MgPd2As [Fm-3m] by r²SCAN -> density of states within about 0.2 eV of the Fermi level 0.388 states/eV per atom, mean Fermi velocity 5.967 10⁵ m/s
cubic Ti3Sn [#221] by r2SCAN-L -> density of states within about 0.2 eV of the Fermi level 1.370 states/eV per atom, mean Fermi velocity 1.782 10⁵ m/s
tetragonal Ca3MgAg2 [#123] by r²SCAN -> density of states within about 0.2 eV of the Fermi level 0.777 states/eV per atom, Drude plasma energy (mean over directions) 5.557 eV, Drude plasma energy (in the basal plane) 5.657 eV, Drude plasma energy (along c) 5.350 eV, resistivity times mean free path, ρλ (mean over directions) 11.42 10⁻¹⁶ Ω m², resistivity times mean free path, ρλ (in the basal plane) 11.09 10⁻¹⁶ Ω m²
monoclinic TiTaNb2W4 [#12] by HSE06 -> density of states within about 0.2 eV of the Fermi level 0.824 states/eV per atom
rhombohedral AlB3As4 [#160], constrained to the AlB3P4 lattice by PBEsol -> density of states within about 0.2 eV of the Fermi level 0.144 states/eV per atom
tetragonal CaLa2SnN [#123] by r²SCAN -> density of states within about 0.2 eV of the Fermi level 0.433 states/eV per atom
tetragonal CoAg3Zn4 [#123] by r2SCAN-L -> density of states within about 0.2 eV of the Fermi level 0.306 states/eV per atom
trigonal La2LuO3 [#164] by TM -> density of states within about 0.2 eV of the Fermi level 0.463 states/eV per atom